Computed values

- Mg in place of Al paired with a vacancy of N at the 180° domain wall on (11-20) in wurtzite AlN, the armchair inversion boundary, charge +2, defect at (0.333, 0.667, 0) and (-0.333, 0.333, 0) of the non-polar parent's cell, one defect per 107 Å² of wall, wall moving held flat: LDA on r2SCAN+rVV10 geometries (remark: not checked against measurements; uncorrected for its images' field, which can attract the wall) highest overall climb for the wall to pass the defect (easier direction) 2.282 eV, highest overall climb for the wall to pass the defect (harder direction) 2.475 eV